Simulation summary

r²SCAN+rVV10 predicts that C$_{7}$H$_{9}$NO$_{4}$S [P$\bar{1}$, triclinic] has a conduction-band density-of-states effective mass of 4.1 m0, a N$_{C}$ (300 K) of 2.1e+20 per cm³, an energy difference between the first and second conduction bands of 0.03 eV, an effective mass (holes) of 5.0 m0, a hole density-of-states effective mass of 7.2 m0 and a hole effective density of states (Nv) at 300 K of 4.8e+20 per cm³.
r2SCAN predicts that Y2AgP2O [C2/m] has a conduction-band density-of-states effective mass of 0.55 m0, a N$_{C}$ (300 K) of 1e+19 per cm³, an energy difference between the first and second conduction bands of 0.87 eV, an effective mass (holes) of 0.40 m0, a hole density-of-states effective mass of 0.96 m0 and a hole effective density of states (Nv) at 300 K of 2.4e+19 per cm³.
r²SCAN+U predicts that CsMnZrF$_{7}$ [Cmcm, orthorhombic] has a conduction-band density-of-states effective mass of 8.4 m0, a N$_{C}$ (300 K) of 6.1e+20 per cm³, an energy separation to the next conduction band of the same spin of 0.02 eV, a hole density-of-states effective mass of 26 m0, a hole effective density of states (Nv) at 300 K of 3.3e+21 per cm³ and a separation of the two highest valence bands in the VBM spin channel of 0.00 eV.
r2SCAN predicts that Rb$_{2}$Li$_{2}$GeO$_{4}$ [P$\bar{1}$, triclinic] has a conduction-band density-of-states effective mass of 0.44 m0, a N$_{C}$ (300 K) of 7.3e+18 per cm³, an energy difference between the first and second conduction bands of 1.85 eV, an effective mass (holes) of 5.6 m0, a hole density-of-states effective mass of 8.2 m0 and a hole effective density of states (Nv) at 300 K of 5.9e+20 per cm³.
r²SCAN+rVV10 predicts that K$_{2}$BeSiSe$_{4}$ [Fddd, orthorhombic] has a conduction-band density-of-states effective mass of 2.7 m0, a N$_{C}$ (300 K) of 1.1e+20 per cm³, an energy difference between the first and second conduction bands of 0.01 eV, an effective mass (holes) of 1.1 m0, a hole density-of-states effective mass of 1.5 m0 and a hole effective density of states (Nv) at 300 K of 4.6e+19 per cm³.
r2SCAN predicts that Na2CaP2O7 [P-1] has a conduction-band density-of-states effective mass of 0.53 m0, a N$_{C}$ (300 K) of 9.8e+18 per cm³, an energy difference between the first and second conduction bands of 1.96 eV, an effective mass (holes) of 20 m0, a hole density-of-states effective mass of 22 m0 and a hole effective density of states (Nv) at 300 K of 2.5e+21 per cm³.
r²SCAN+U predicts that Mg$_{2}$Mn$_{3}$O$_{8}$ [R3m, rhombohedral] has a conduction-band density-of-states effective mass of 2.0 m0, a N$_{C}$ (300 K) of 6.9e+19 per cm³, an energy separation to the next conduction band of the same spin of 0.13 eV, an E$_{CBM}$(opposite spin) − E$_{CBM}$ of 0.60 eV, an effective mass (holes) of 10 m0 and a hole density-of-states effective mass of 7.3 m0.
r²SCAN+U gives NaFe$_{3}$(PO$_{4}$)$_{3}$ [C2/c, monoclinic] a conduction-band density-of-states effective mass of 16 m0, a N$_{C}$ (300 K) of 1.5e+21 per cm³, an energy separation to the next conduction band of the same spin of 0.00 eV, an effective mass (holes) of 17 m0, a hole density-of-states effective mass of 13 m0 and a hole effective density of states (Nv) at 300 K of 1.1e+21 per cm³.
r²SCAN+U+rVV10 predicts that TlMnSbCl$_{6}$ [P312, trigonal] has a conduction-band density-of-states effective mass of 2.2 m0, a N$_{C}$ (300 K) of 8.5e+19 per cm³, an energy separation to the next conduction band of the same spin of 0.01 eV, an effective mass (holes) of 2.4 m0, a hole density-of-states effective mass of 2.2 m0 and a hole effective density of states (Nv) at 300 K of 8.2e+19 per cm³.
r²SCAN+rVV10 predicts that KIn$_{4}$I$_{5}$ [I4/m, tetragonal] has a conduction-band density-of-states effective mass of 0.93 m0, a N$_{C}$ (300 K) of 2.3e+19 per cm³, an energy difference between the first and second conduction bands of 0.39 eV, an effective mass (holes) of 0.47 m0, a hole density-of-states effective mass of 1.4 m0 and a hole effective density of states (Nv) at 300 K of 4e+19 per cm³.
r²SCAN+U predicts that CeZnB$_{5}$O$_{10}$ [P2$_{1}$/c, monoclinic] has a conduction-band density-of-states effective mass of 17 m0, a N$_{C}$ (300 K) of 1.8e+21 per cm³, an energy separation to the next conduction band of the same spin of 0.00 eV, an E$_{CBM}$(opposite spin) − E$_{CBM}$ of 0.85 eV, a hole density-of-states effective mass of 24 m0 and a hole effective density of states (Nv) at 300 K of 2.9e+21 per cm³.
r2SCAN gives Cu2MoO4 [Fddd] a conduction-band density-of-states effective mass of 0.96 m0, a N$_{C}$ (300 K) of 2.4e+19 per cm³, an energy difference between the first and second conduction bands of 0.63 eV, an effective mass (holes) of 6.4 m0, a hole density-of-states effective mass of 15 m0 and a hole effective density of states (Nv) at 300 K of 1.4e+21 per cm³.
r²SCAN+rVV10 gives ordered Mg$_{0.5}$Hg$_{0.5}$Se [I$\bar{4}$2d, tetragonal] a conduction-band density-of-states effective mass of 0.14 m0, a N$_{C}$ (300 K) of 1.3e+18 per cm³, an energy difference between the first and second conduction bands of 1.93 eV, an effective mass (holes) of 1.0 m0, a hole density-of-states effective mass of 1.7 m0 and a hole effective density of states (Nv) at 300 K of 5.6e+19 per cm³.
r2SCAN gives BaB$_{2}$TeO$_{6}$ [R$\bar{3}$, rhombohedral] a conduction-band density-of-states effective mass of 1.8 m0, a N$_{C}$ (300 K) of 5.9e+19 per cm³, an energy difference between the first and second conduction bands of 1.26 eV, an effective mass (holes) of 3.2 m0, a hole density-of-states effective mass of 7.6 m0 and a hole effective density of states (Nv) at 300 K of 5.2e+20 per cm³.
r²SCAN+rVV10 gives TlPdAuCl$_{6}$ [Cm, monoclinic] a conduction-band density-of-states effective mass of 5.3 m0, a N$_{C}$ (300 K) of 3e+20 per cm³, an energy difference between the first and second conduction bands of 0.93 eV, an effective mass (holes) of 4.9 m0, a hole density-of-states effective mass of 9.7 m0 and a hole effective density of states (Nv) at 300 K of 7.6e+20 per cm³.
r2SCAN predicts that Bi$_{2}$ScInO$_{6}$ [R3, rhombohedral] has a conduction-band density-of-states effective mass of 1.5 m0, a N$_{C}$ (300 K) of 4.8e+19 per cm³, an energy difference between the first and second conduction bands of 0.94 eV, an effective mass (holes) of 3.4 m0, a hole density-of-states effective mass of 5.0 m0 and a hole effective density of states (Nv) at 300 K of 2.8e+20 per cm³.
r2SCAN predicts that Ba3Sc2UO9 [P-3m1] has a conduction-band density-of-states effective mass of 32 m0, a N$_{C}$ (300 K) of 4.5e+21 per cm³, an energy difference between the first and second conduction bands of 0.77 eV, an effective mass (holes) of 1.7 m0, a hole density-of-states effective mass of 5.3 m0 and a hole effective density of states (Nv) at 300 K of 3.1e+20 per cm³.
r2SCAN gives RbAu(SeO4)2 [P-1] a conduction-band density-of-states effective mass of 12 m0, a N$_{C}$ (300 K) of 1e+21 per cm³, an energy difference between the first and second conduction bands of 1.39 eV, an effective mass (holes) of 3.4 m0, a hole density-of-states effective mass of 3.5 m0 and a hole effective density of states (Nv) at 300 K of 1.7e+20 per cm³.
r²SCAN+U predicts that Na2Co(NO3)4 [P21/c] has a conduction-band density-of-states effective mass of 11 m0, a N$_{C}$ (300 K) of 9.1e+20 per cm³, an energy separation to the next conduction band of the same spin of 0.00 eV, an E$_{CBM}$(opposite spin) − E$_{CBM}$ of 0.00 eV, a hole density-of-states effective mass of 13 m0 and a hole effective density of states (Nv) at 300 K of 1.2e+21 per cm³.
r2SCAN gives Li$_{2}$CeBiS$_{4}$ [P2/m, monoclinic] a conduction-band density-of-states effective mass of 1.4 m0, a N$_{C}$ (300 K) of 4.2e+19 per cm³, an energy separation to the next conduction band of the same spin of 0.24 eV, an E$_{CBM}$(opposite spin) − E$_{CBM}$ of 0.01 eV, an effective mass (holes) of 41 m0 and a hole density-of-states effective mass of 15 m0.
r²SCAN+rVV10 predicts that Tl$_{2}$SbOF$_{5}$ [I4mm, tetragonal] has a conduction-band density-of-states effective mass of 1.2 m0, a N$_{C}$ (300 K) of 3.3e+19 per cm³, an energy difference between the first and second conduction bands of 1.05 eV, an effective mass (holes) of 1.4 m0, a hole density-of-states effective mass of 6.1 m0 and a hole effective density of states (Nv) at 300 K of 3.8e+20 per cm³.
r²SCAN+rVV10 predicts that Sr2CaBiP [P4/mmm] has a conduction-band density-of-states effective mass of 0.067 m0, a N$_{C}$ (300 K) of 4.3e+17 per cm³, an energy difference between the first and second conduction bands of 0.56 eV, an effective mass (holes) of 0.29 m0, a hole density-of-states effective mass of 0.34 m0 and a hole effective density of states (Nv) at 300 K of 4.9e+18 per cm³.
r2SCAN predicts that Cu$_{6}$TaVSe$_{8}$ [P$\bar{4}$m2, tetragonal] has a conduction-band density-of-states effective mass of 1.6 m0, a N$_{C}$ (300 K) of 5.2e+19 per cm³, an energy difference between the first and second conduction bands of 0.03 eV, an effective mass (holes) of 0.80 m0, a hole density-of-states effective mass of 1.8 m0 and a hole effective density of states (Nv) at 300 K of 6e+19 per cm³.
r2SCAN predicts that CuPdScO$_{4}$ [Imma, orthorhombic] has a conduction-band density-of-states effective mass of 2.3 m0, a N$_{C}$ (300 K) of 8.7e+19 per cm³, an energy difference between the first and second conduction bands of 0.00 eV, an effective mass (holes) of 6.9 m0, a hole density-of-states effective mass of 9.3 m0 and a hole effective density of states (Nv) at 300 K of 7.1e+20 per cm³.